First-principles data

monoclinic HfO2(-111), initially bare, with O replaced by 2 Br at 0.8 per nm², recoil ejection of HfBr2 from the surface, kick along the outward normal to the entire HfBr2 group with the ligands it shares with neighbours, 5 Hf–O and 3 Br–Hf surface bonds, Hf 1.98 Å beneath the top atom, cell area 1.31 nm², 0 K by PBEsol on r²SCAN geometries (remark: not checked against measurements) => rigid separation energy of neutral HfBr2 from the surface (no atoms relaxed) 19.12 eV
a shorted capacitor of wurtzite Al0.67Sc0.33N (0001) on W(110) and under Al(111), 8 cation planes thick, ordered alloy with zigzag chains of the rarer cation, bcc W and fcc Al strained to fit the film, abrupt single-domain model, polarized toward the top interface by r²SCAN+rVV10 (remark: not checked against measurements) => out-of-plane zero-field polarization of the structure at the film center, relative to the layered hexagonal phase 107.0 μC/cm², electric displacement at the centre of the film 107.6 μC/cm², εzz at the film center (relative to bulk at the same in-plane lattice) 0.1 %, average out-of-plane polar displacement of cations relative to anions in the bulk 0.50 Å
gas-phase reaction Cu(P(CH3)3)Cp → CuCp + P(CH3)3 by a collision-limit estimate on CCSD(T)//PBE0-D3(BJ) with Lindemann falloff (remark: not checked against measurements) => upper bound on the rate constant as log10(k/s⁻¹), 300 °C, 100 Pa N2 -3.6
scandium-doped HfO2 in the polar Pca2_1 phase, Sc on 6.25% of cation sites with compensating V_O on 1.56% of O sites, film constrained in plane to the (111) net of the polar phase, biaxially strained by +3%, own lowest-energy orientation, alloy modeled by one Hf30Sc2O63 SQS by r²SCAN+rVV10 (remark: not checked against measurements) => energy above the polar Pca2_1 film 0.0 meV per formula unit
zirconium-doped GaAs (F-43m) with a dopant concentration of 6.9×10²⁰ atoms/cm³ (3.12% of the gallium replaced), neutral dopants on a regular lattice, r2SCAN cell of the dopant-free crystal, SOC off by r²SCAN (remark: not checked against measurements) => band center of the lowest majority-spin Zr d-derived CB state above the valence-band maximum 1.24 eV, onset of the lowest majority-spin Zr d-derived states in the conduction band above the VBM 1.14 eV, maximum energy of the lowest majority-spin Zr d-like conduction-band resonance above E_VBM 1.36 eV, occupation of the lowest majority-spin Zr d state in the CB 50 %, share on Zr of the lowest majority-spin Zr d level in the conduction band 67 %
amorphous oxide with a metal composition of In:Ga:Zn = 2:3:1, Ga atom (bonded to 5 O; 2.39 Å from the defect) at interstitial H (charge +1; as a hydroxyl; nearest metals Ga at 2.4 Å, Ga at 2.5 Å, Ga at 2.9 Å, Ga at 2.9 Å and In at 3.4 Å) by HSE06 on r²SCAN geometries (remark: such values missed their lab check; a learned potential made the glass) => ⁷¹Ga quadrupolar coupling constant C_Q 25.5 MHz
gaseous GeH3, name: germyl radical by binary-encounter-Bethe (BEB) theory on G0W0 levels//ωB97X-D3(BJ) (remark: not checked against measurements) => total ionization cross section at an incident electron energy of 70 eV 5.14 Å², total ionization cross section at an incident electron energy of 100 eV 4.67 Å², total ionization cross section at an incident electron energy of 200 eV 3.36 Å², total ionization cross section at an incident electron energy of 500 eV 1.82 Å², total ionization cross section at an incident electron energy of 1000 eV 1.07 Å²
near-interface V_O–H complex for HfO2/SiO2 on Si(001) in model 2, a-SiO2 region, 0.8 Å from interface 1 (top face of Si(001) facing SiO2) by HSE06 (remark: one site in one model; the passivant doesn't stay bonded at the defect; its depth differs with its charge; not checked against measurements) => H binding energy with respect to the isolated atom, Fermi energy at the conduction-band edge of Si (positive if binding is favourable) 1.67 eV
amorphous In-Ga-O with In:Ga = 2:1, In atom (bonded to 5 O; 2.82 Å from the defect) at an O vacancy (charge +2; the missing O was bonded to 4 In; nearest metals In at 2.3 Å, In at 2.4 Å, In at 2.5 Å, In at 2.8 Å and In at 3.0 Å) by LAK on r²SCAN geometries (remark: such values missed their lab check, which had only other elements; a learned potential made the glass) => C_Q(¹¹⁵In) 311 MHz
sapphire (aluminum oxide), Ni(Al) center, charge -2, spin 1/2, about C1 symmetry, nucleus: O with 3 Al at 1.79 to 1.90 Å and 1 Ni at 2.24 Å, 2.24 Å from the atom with the most spin by r²SCAN on HSE06 geometries => e²qQ/h for ¹⁷O 2.28 MHz, net spin within the atom's Voronoi cell 0.027 electrons
cubic ZnS (F-43m) with Al on 1.56% of the Zn sites (4.0×10²⁰ cm⁻³), periodic array of neutral dopants, at the undoped r2SCAN lattice, no spin-orbit coupling by TASK on r²SCAN geometries (remark: not checked against measurements) => height of the Fermi level above the conduction band bottom 0.634 eV
reaction Ni(iPr-amd)2* → Ni(iPr-amd)* + iPr-amd* on Al/Ni-terminated NiAl(110) precovered with 3.0 C2H5 per nm², 1.64 nm² cell, iPr-amd: N,N'-diisopropylacetamidinate by harmonic transition-state theory on RPBE//rev-vdW-DF2 (remark: the surface itself rearranges; any barrier to entering the layer is left out; DFT didn't follow the whole path; may be too fast, as any rise to the separated fragments isn't counted) => decadic logarithm of the reactive sticking coefficient at 300 °C in the absence of blocking by the layer -38.2
SiH3Cl* dissociation to SiH2Cl* + H* on the (10-12) face of Si-terminated TaSi2 carrying 7.9 CH3 per nm², slab area 1.53 × 10⁻¹⁴ cm² per cell by harmonic transition-state theory on r²SCAN+rVV10//rev-vdW-DF2 (remark: the same calculation in rev-vdW-DF2 missed its lab check on clean surfaces' barriers; the surface itself rearranges; an adsorbed state may be short-lived; it may split as it lands; the layer has a lower arrangement that the search missed) => log10(k1/s⁻¹), forward step, T = 200 °C 12.3, log10(k1/s⁻¹), forward step, T = 300 °C 12.4, log10(k1/s⁻¹), forward step, T = 400 °C 12.5
purple plague (space group Fm-3m), suspended (100)-oriented film, 0.8 nm in thickness,, 5-atomic-layer slab, Al termination on both surfaces, 300 K, current ∥ [011] by PBEsol on rescaled r²SCAN geometries (remark: not checked against measurements) => Sharvin conductance per unit width with EF shifted by -0.2 eV 8.98 G₀/nm, Sharvin conductance per unit width with EF shifted by -0.1 eV 9.96 G₀/nm, Sharvin conductance per unit width with EF shifted by +0.1 eV 9.86 G₀/nm, Sharvin conductance per unit width with EF shifted by +0.2 eV 9.48 G₀/nm
α-cristobalite SiO2(101) with 4.9 single silanols per nm², reaction O-H* + SiH3Cl → O-SiH3* + HCl (first ligand exchange), 1.63 nm² cell by HSE06-D3(BJ)//r²SCAN+rVV10 (remark: not checked against measurements) => E(pre-reaction complex) − E(surface) − E(gas-phase reactant) -0.45 eV, ΔE_rxn (separated reactants → separated products) -0.08 eV, overall reaction energy at the most favourable site found (isolated reactants → isolated products) -0.18 eV, reaction energy ΔEr before product desorption, referenced to the separated reactants -0.38 eV, desorption energy E_des of the gaseous product 0.31 eV
monoclinic zirconium dioxide, Hf(Zr)–C(O), charge +1, spin 1/2, on the O site with 3 Zr at a mean 2.09 Å, about C1 symmetry, nucleus: O with 3 Zr at 2.13 to 2.29 Å and 1 Hf at 2.14 Å, 2.68 Å from the atom with the most spin by HSE06 => smallest-magnitude principal value of the ¹⁷O hyperfine tensor -4.23 MHz, intermediate-magnitude principal value of the ¹⁷O hyperfine tensor -4.39 MHz, ¹⁷O A-tensor eigenvalue of largest magnitude -10.3 MHz, core contribution to the ¹⁷O Fermi contact term 1.34 MHz
gas-phase dissociative ionization e⁻ + SbCl2(OSiMe3) → SbCl2 + OSiMe3⁺ (rearranged) + 2 e⁻ by PBE0-D3(BJ)//ωB97X-D3(BJ) (remark: not checked against measurements) => thermochemical onset at 0 K 9.76 eV
gaseous InFI2, name: fluorodiiodoindium by binary-encounter-Bethe (BEB) theory on Hartree-Fock orbitals with an ωB97M-V threshold (remark: this method missed its lab check) => σ_max (total electron-impact ionization) 13.8 Å²
amorphous In-Ga-O with In:Ga = 1:5, O atom (neighbours Ga at 1.80 Å (which has 4 O), Ga at 1.82 Å (3 O); 2.64 Å from the defect) at an O vacancy (charge 0; the missing O was bonded to 1 In and 2 Ga; nearest metals Ga at 1.3 Å, Ga at 1.8 Å, In at 2.4 Å, Ga at 3.3 Å and Ga at 3.6 Å), broadening = 1 eV, energy calibrated to expt. ZnO peak by LAK with a full core hole on r²SCAN geometries (remark: not checked against measurements; a learned potential made the glass) => maximum cross-section σ_max of the 1st of 4 O K-edge absorption peaks 0.71 Mb, O K-edge XAS intensity at the top of peak 2 of 4 (as a cross section) 0.71 Mb, O K-edge NEXAFS cross section at the 3rd of 4 maxima 0.75 Mb, σ_peak (O K-edge, peak 4 of 4) 0.50 Mb
amorphous-phase In2O3, O atom (bonded to 4 In at 2.13 to 2.21 Å), pristine, quenched model 7 by r²SCAN (remark: such values missed their lab check; a learned potential made the glass) => ¹⁷O quadrupolar coupling constant C_Q -1.17 MHz, asymmetry parameter η of the electric field gradient tensor 0.52
Si2N2O (space group Cmc21), interstitial S, in the lowest form on its migration path by HSE06 (remark: not checked against measurements) => relaxation volume at charge -2, Fermi level at the top of the valence band 14.4 Å3, relaxation volume for q = -2, EF at the CBM -4.1 Å3
diamond-cubic Ge (space group Fd-3m), Pt on Ge's site, at the measured lattice, charge -1, spin 1/2, about Cs symmetry, nucleus: Pt with 4 Ge at 2.37 to 2.39 Å, part of the defect and with the most spin by HSE06 (remark: sensitive to the k-mesh) => net spin within the atom's Voronoi cell 0.248 electrons, integrated p spin density inside the atomic PAW sphere 0.020 electrons, integrated d spin density inside the atomic PAW sphere 0.115 electrons
oxygen vacancy (V_O) in the vicinity of the β-Ga2O3(-201)/amorphous SiO2 interface, 0.4 Å into the amorphous SiO2 from interface 1, total charge +1, reaction: H in the O vacancy → the vacancy + H on a nearby anion by HSE06 (remark: one path at one site in one model; an end point may not be fully relaxed; more than one step, with one saddle converged; the path dips below its start; not checked against measurements) => activation barrier in the forward direction 2.72 eV
gaseous ZnMe2(NMe3), name: dimethyl(trimethylamine)zinc by binary-encounter-Bethe (BEB) theory on G0W0 levels//ωB97X-D3(BJ) (remark: not checked against measurements) => energy of the electron-impact ionisation cross-section maximum 78 eV
Si replacing Ga at the 180° (11-20) DW in wurtzite-phase GaN, armchair-type IDB, defect with net charge +1e, defect coverage of one per 114 Å², planar wall displacement by LDA on r²SCAN+rVV10 geometries (remark: not checked against measurements; uncorrected for its images' field, which can attract the wall) => barrier to the wall stepping through the defect in the more favorable direction 2.715 eV, energy barrier for the domain wall to step through the defect in the harder direction 2.715 eV, overall activation energy for the domain wall to cross the defect, easier direction 2.715 eV, overall migration barrier of the domain wall past the defect in the harder direction 2.715 eV
cubic Y2O3 (space group Ia-3), Ca on Y's site next to Si on Y's site, charge +1, C1 symmetry by PBEsol at r²SCAN's lattice => average distance between the defect Si atom and 4 neighboring O atoms 1.694 Å
gaseous [ZnBr2]2, name: zinc dibromide dimer by G0W0@ωB97X-D3(BJ)//ωB97X-D3(BJ) (remark: not checked against measurements) => binding energy of occupied level 2 counted down from the HOMO, degenerate levels counted once 10.7 eV, binding energy of occupied level 3 counted down from the HOMO, degenerate levels counted once 11.4 eV, binding energy of occupied level 4 counted down from the HOMO, degenerate levels counted once 11.8 eV, binding energy of occupied level 5 counted down from the HOMO, degenerate levels counted once 11.8 eV, binding energy of occupied level 6 counted down from the HOMO, degenerate levels counted once 12.1 eV, binding energy of occupied level 7 counted down from the HOMO, degenerate levels counted once 12.3 eV
perovskite polymorph of RbNbO3, stress-free, space group Amm2, pseudocubic axes a ≤ b ≤ c by LDA (remark: not checked against measurements; the perovskite cell is probably only metastable; the structure is a saddle, not a minimum) => average polar displacement of Nb along a 0.000 Å, site-averaged Nb polar displacement δb 0.125 Å, mean polar off-centring of niobium along the c axis 0.125 Å
(0001)-oriented wurtzite Ga0.67Sc0.33N between short-circuited nitrogen-terminated ZrN(111) electrodes, 8-cation-plane alloy slab with ordered zigzag chains of the minor cation, ZrN in the NaCl structure epitaxially strained to the slab, atomically abrupt contacts, no domain walls by HSE06 band edges on the r²SCAN+rVV10 line-up (remark: this method missed its lab check; an electrode reconstructed) => EC − EF at the interface that the polarisation points away from 3.27 eV, electron barrier height for polarization directed toward the interface 1.72 eV, hole barrier Φh at the interface with negative bound polarization charge 0.98 eV, EF − EV at the interface that the polarisation points towards 2.52 eV
periodic (001) heterostructure of alternating SrTiO3 and SrHfO3 perovskite layers, 2:2 layering, zero stress, Pmc21, pc axes labelled a ≤ b by r²SCAN+rVV10 (remark: not checked against measurements; omits the quantum motion that keeps real SrTiO3 non-polar) => average polar displacement of Ti along a 0.123 Å, site-averaged Ti polar displacement δb 0.123 Å, mean polar off-centring of titanium along the c axis 0.000 Å
the reaction Si3H8* → SiH3SiH2* + SiH3* on Si-terminated tetragonal MoSi2(112) precovered with 2.4 (CH3)3CN per nm², 1.65 nm² cell by r²SCAN+rVV10//rev-vdW-DF2 (remark: not checked against measurements) => surface reaction energy ΔE, each adsorbate in its own cell -0.79 eV
reduced-density amorphous InGaZnO4 (ρ = 4.75 g cm⁻³), H atom (neighbours Ga at 1.57 Å (which has 3 O), In at 2.17 Å (5 O); nearest O at 2.54 and 2.72 Å) at an O vacancy with one H 3.6 Å away (charge 0; as H on metal; the missing O was bonded to 1 In, 2 Ga and 1 Zn; the metals nearest to the vacant site are Ga at 1.8 Å, Zn at 2.7 Å, Ga at 3.0 Å, Ga at 3.4 Å and Ga at 3.7 Å) by HSE06 on r²SCAN geometries (remark: a learned potential made the glass; this form is never the stable one in HSE06) => atomic s spin population ρs in the PAW sphere 0.002 electrons